Simulation summary

Task: estimate the r²SCAN result for the (100) face of SiS2 [Pna21, #33] (11.7 Å thick film).
Answer: electron affinity (EA) 4.9 eV

Task: estimate the MVS result for a nanosheet of W2SeTe3 [Cm, #8] (3 monolayers) (remark: doubtful).
Answer: electron affinity (EA) 3.6 eV